[LDA] (110) B2 NiAl surface [Pm-3m], film thickness 8.0 Å: average nearest-neighbor distance = 2.406 Å, distance between the top and bottom atomic planes of the slab = 6.174 Å, smallest interatomic separation = 2.360 Å
[PBE+D3(BJ)] CuBr2 [C2/m], nanosheet, 1 monolayer: average nearest-neighbor distance = 2.413 Å, out-of-plane distance between the outermost atoms = 2.999 Å, a-axis lattice constant = 3.433 Å, unit-cell edge length b = 7.239 Å
[PBE] (110) MnFeNi2 surface [P4mm], film thickness 3.5 Å: average nearest-neighbor distance = 2.424 Å, distance between the top and bottom atomic planes of the slab = 2.094 Å, smallest interatomic separation = 2.388 Å
[PBE] L10 NiFe [P4/mmm], (101) surface, 16.5 Å film: average nearest-neighbor distance = 2.493 Å, distance between the top and bottom atomic planes of the slab = 14.36 Å, smallest interatomic separation = 2.472 Å
[PBEsol] (100) orthorhombic NiGe surface, film thickness 10.6 Å: average nearest-neighbor distance = 2.342 Å, distance between the top and bottom atomic planes of the slab = 9.811 Å, smallest interatomic separation = 2.304 Å
[PBEsol] (010) ZrO2 surface [Pnma], film thickness 4.0 Å: average nearest-neighbor distance = 1.948 Å, distance between the top and bottom atomic planes of the slab = 2.401 Å, smallest interatomic separation = 1.944 Å
[PBE] (001) TiO2 surface [Pnma], film thickness 13.6 Å: average nearest-neighbor distance = 1.855 Å, distance between the top and bottom atomic planes of the slab = 12.29 Å, smallest interatomic separation = 1.798 Å
[PBE] (110) VMnN surface [I4_1md], film thickness 4.2 Å (remark: doubtful): average nearest-neighbor distance = 1.840 Å, distance between the top and bottom atomic planes of the slab = 2.919 Å, smallest interatomic separation = 1.801 Å
[PBEsol] (100) Sn2CGe surface [Pmn2_1], film thickness 7.8 Å: average nearest-neighbor distance = 2.266 Å, distance between the top and bottom atomic planes of the slab = 6.994 Å, smallest interatomic separation = 2.096 Å
[PBE] (0001) α-Ti surface, film thickness 18.6 Å: average nearest-neighbor distance = 2.805 Å, distance between the top and bottom atomic planes of the slab = 16.04 Å, smallest interatomic separation = 2.746 Å
[PBEsol] (11-20) AgAl surface [P-6m2], film thickness 7.3 Å: average nearest-neighbor distance = 2.671 Å, distance between the top and bottom atomic planes of the slab = 5.722 Å, smallest interatomic separation = 2.643 Å
[PBEsol] (001) MoAl12 surface [Im-3], film thickness 11.3 Å: average nearest-neighbor distance = 2.687 Å, distance between the top and bottom atomic planes of the slab = 10.02 Å, smallest interatomic separation = 2.624 Å
[PBE] Pb2OFCl [Cmme], (110) surface, 5.3 Å film: average nearest-neighbor distance = 2.324 Å, distance between the top and bottom atomic planes of the slab = 3.240 Å, smallest interatomic separation = 2.143 Å
[LDA] Nb2W2Mo [C2/m], (100) surface, 12.9 Å film: average nearest-neighbor distance = 2.620 Å, distance between the top and bottom atomic planes of the slab = 11.29 Å, smallest interatomic separation = 2.523 Å
[PBE+D3(BJ)] rhombohedral MoS2, nanosheet, 5-layer stack: average nearest-neighbor distance = 2.399 Å, out-of-plane distance between the outermost atoms = 27.18 Å, mean interlayer d-spacing = 6.011 Å
[PBEsol] (100) PtNiSi2 surface [Pmn2_1], film thickness 7.0 Å: average nearest-neighbor distance = 2.302 Å, distance between the top and bottom atomic planes of the slab = 5.223 Å, smallest interatomic separation = 2.227 Å
[r2SCAN] (100) SrBiO2I surface [Cmcm], film thickness 11.7 Å: average nearest-neighbor distance = 2.449 Å, distance between the top and bottom atomic planes of the slab = 11.97 Å, smallest interatomic separation = 2.066 Å
[PBEsol] LaYO3 [P-3m1], (11-20) surface, 5.7 Å film: average nearest-neighbor distance = 2.223 Å, distance between the top and bottom atomic planes of the slab = 4.064 Å, smallest interatomic separation = 2.082 Å
[PBE+D3(BJ)] RhAsI [P3m1], nanosheet, 2-layer stack: average nearest-neighbor distance = 2.559 Å, mean interlayer d-spacing = 5.426 Å
[PBEsol] InGa5N6 [P31m], (10-10) surface, 4.9 Å film: average nearest-neighbor distance = 1.887 Å, distance between the top and bottom atomic planes of the slab = 3.607 Å, smallest interatomic separation = 1.836 Å
[PBEsol] (0001) Pt2Si3 surface [P6_3/mmc], film thickness 18.0 Å: average nearest-neighbor distance = 2.436 Å, distance between the top and bottom atomic planes of the slab = 15.95 Å, smallest interatomic separation = 2.345 Å
[PBEsol] NiMg [Pm-3m], (110) surface, 6.4 Å film: average nearest-neighbor distance = 2.540 Å, distance between the top and bottom atomic planes of the slab = 4.508 Å, smallest interatomic separation = 2.463 Å
[PBEsol] (11-20) PdNi surface [R-3m], film thickness 6.6 Å: average nearest-neighbor distance = 2.482 Å, distance between the top and bottom atomic planes of the slab = 5.346 Å, smallest interatomic separation = 2.371 Å
[PBE] (010) HfZrSi4 surface [Amm2], film thickness 7.4 Å: average nearest-neighbor distance = 2.514 Å, distance between the top and bottom atomic planes of the slab = 6.147 Å, smallest interatomic separation = 2.334 Å
[PBE+D3(BJ)] ZnPTe3 [C2/m], nanosheet, 1 monolayer: average nearest-neighbor distance = 2.493 Å, out-of-plane distance between the outermost atoms = 3.597 Å, a-axis lattice constant = 6.758 Å
[PBEsol] (010) TiNbO4 surface [Cmmm], film thickness 6.8 Å: average nearest-neighbor distance = 1.907 Å, distance between the top and bottom atomic planes of the slab = 6.187 Å, smallest interatomic separation = 1.857 Å
[PBEsol] alpha-Ta2C [P-3m1], (11-20) surface, 7.7 Å film: average nearest-neighbor distance = 2.120 Å, distance between the top and bottom atomic planes of the slab = 6.085 Å, smallest interatomic separation = 2.093 Å
[r²SCAN+rVV10] NiBr2 [R-3m], nanosheet, 1 monolayer: average nearest-neighbor distance = 2.537 Å, out-of-plane distance between the outermost atoms = 2.840 Å, a-axis lattice constant = 3.641 Å
[PBE] (11-20) trigonal Ti2C surface [R-3m], film thickness 6.2 Å: average nearest-neighbor distance = 2.048 Å, distance between the top and bottom atomic planes of the slab = 4.582 Å, smallest interatomic separation = 2.005 Å
[PBE] (11-20) AgCrSe2 surface [R3m], film thickness 3.8 Å: average nearest-neighbor distance = 2.470 Å, distance between the top and bottom atomic planes of the slab = 2.482 Å, smallest interatomic separation = 2.403 Å
[PBEsol] (010) TaNbP2 surface [Pc], film thickness 14.1 Å: average nearest-neighbor distance = 2.474 Å, distance between the top and bottom atomic planes of the slab = 13.10 Å, smallest interatomic separation = 2.361 Å
[PBEsol] (11-20) Ti2SeS surface [P-6m2], film thickness 11.5 Å: average nearest-neighbor distance = 2.424 Å, distance between the top and bottom atomic planes of the slab = 10.40 Å, smallest interatomic separation = 2.296 Å